Crystal	System	Functional	Remark	Result
clean Ru(0001)	reaction [C6H17N2Si]* + HfCpCl3 → Cl* + [C6H17N2Si]Hf(C5H5)Cl2* (HfCpCl3 = trichloro(cyclopentadienyl)hafnium) at a full inhibitor layer of bis(dimethylamino)dimethylsilane (bound by SiMe2(NMe2)2 → SiC6H17N2* + ½ H2; 1.9 per nm²), A = 1.57 nm² per cell	rev-vdW-DF2//r²SCAN+rVV10	not checked against measurements	adsorbed-product state energy with respect to the isolated reactants -0.29 eV
C2H5 + O → CH3CH + OH reaction with all species adsorbed on Mo(321)	-	r²SCAN+rVV10//rev-vdW-DF2	not checked against measurements	reaction energy at infinite separation of the adsorbed species 0.73 eV